According to HISS, a (100) film of SrIr2Si2 (about 8 Å thick (on the ordered crystal's own axes), with Ni for the outermost Ir) has a workfunction of 3.85 eV.
According to HSE06 hybrid DFT, the (110) surface of cubic CuInPdTi [#216] (11.1 Å slab) has a workfunction of 4.29 eV.
At the r2SCAN meta-GGA level, the (10-10) surface of Pd2Bi [P-62m] (20.0 Å film) shows a workfunction of 4.39 eV.
According to HISS, the (001) surface of BaAg4As2 [P42/mnm] (10.7 Å film) has a workfunction of 4.12 eV.
According to BEEF-vdW, the (110) surface of La3Pt2Cu4 [C2/m] (7.9 Å film) has a workfunction of 3.50 eV.
At the HSE06 hybrid DFT level, a (110) thin film of Co5Pt4 (around 11 Å thick, {100} surface in the parent cubic setting, substitutional Cu on the outermost Co sites) shows a workfunction of 4.91 eV.
According to DFT (PBEsol), the (110) surface of Hf4NbC2N3 [I4mm] (9.0 Å film) (remark: doubtful) has a workfunction of 2.70 eV.
At the HSE06 hybrid DFT level, the (001) surface of orthorhombic Ge3MgSr [#63] (6.1 Å slab) (remark: doubtful) shows a workfunction of 3.99 eV.
At the DFT-LDA level, a neutral Bi vacancy (next to 2 Se and 4 Te) in a sheet of Bi4Sb2SeTe8 (30 atoms per supercell) (remark: doubtful: the cell, or its vacuum, may be too small for this result) shows a workfunction of 5.51 eV.
According to DFT (PBEsol), the (010) surface of orthorhombic GaSe2Y3 [#71] (11.5 Å slab) has a workfunction of 3.52 eV.
According to r2SCAN+rVV10, the (100) surface of tetragonal CaGaZn3 [#107] (8.3 Å slab) has a workfunction of 3.50 eV.
At the SG4 level, a (100) thin film of GaScY (approximately 8 Å thick, indexed in the ordered unit cell, with In on the outermost Ga sites) shows a workfunction of 3.96 eV.
At the DFT (PBEsol) level, the (010) surface of orthorhombic Co2Sc7Se2 [#44] (13.8 Å slab) shows a workfunction of 3.83 eV.
At the DFT-LDA level, a sheet of Hf2TaS3Se3 [R3] (2 layers) (remark: doubtful) shows a workfunction of 5.25 eV.
At the DFT-LDA level, the (111) surface of cubic CSb2Ti6 [#225] (14.3 Å slab) shows a workfunction of 3.80 eV.
At the DFT (PBEsol) level, the (010) surface of LaIrAl [Pnma] (8.5 Å film) shows a workfunction of 3.16 eV.
According to DFT (PBEsol), the (100) surface of ScZrS [P4/nmm] (7.2 Å film) has a workfunction of 3.43 eV.
At the DFT (PBEsol) level, the (100) surface of monoclinic Ag8AuPt2 [#12] (14.0 Å slab) shows a workfunction of 5.04 eV.
At the DFT (PBEsol) level, the (100) surface of tetragonal AgPrSb2 [#129] (4.3 Å slab) shows a workfunction of 4.12 eV.
At the DFT (PBEsol) level, the (11-20) surface of trigonal HfN3NbTi [#156] (6.2 Å slab) shows a workfunction of 3.27 eV.
At the r2SCAN meta-GGA level, the (110) surface of tetragonal GeMoSi [#123] (4.6 Å slab) shows a workfunction of 4.46 eV.
According to HSE06 hybrid DFT, a (110) thin film of Nb4RhTa3 (film thickness ~9 Å) has a workfunction of 4.64 eV.
According to HSE12, the (001) surface of orthorhombic dinickel boride [#62] (12.5 Å slab) has a workfunction of 4.92 eV.
At the DFT (PBEsol) level, a (010) film of Zr2O (about 8 Å thick, with Ti for the outermost Zr) shows a workfunction of 3.54 eV.
At the DFT (PBEsol) level, the (110) surface of tetragonal Ba4SrZn5 [#123] (5.6 Å slab) shows a workfunction of 2.46 eV.
At the HSE12s level, a (001) thin film of GeNb (thickness ≈ 10 Å, Ti substituted for the outermost Nb) shows a workfunction of 4.00 eV.
At the optB86b-vdW level, the (110) surface of cubic AgInLaMg [#216] (10.3 Å slab) shows a workfunction of 3.70 eV.
According to r2SCAN meta-GGA, a (0001) thin film of AgRu2Y4 (≈8-Å-thick layer, indices in the ordered crystal's lattice basis) has a workfunction of 2.60 eV.
According to r2SCAN meta-GGA, the (100) surface of tetragonal CaCu2Zn2 [#139] (8.2 Å slab) has a workfunction of 3.71 eV.
At the DFT-LDA level, the (110) surface of tetragonal Ca2CuLa [#99] (7.6 Å slab) shows a workfunction of 2.88 eV.
According to DFT (PBEsol), the (100) surface of tetragonal Co3Ga [#139] (7.2 Å slab) has a workfunction of 4.80 eV.
At the HSE06 hybrid DFT level, the (010) surface of orthorhombic MgPd4Pt [#65] (11.6 Å slab) shows a workfunction of 4.94 eV.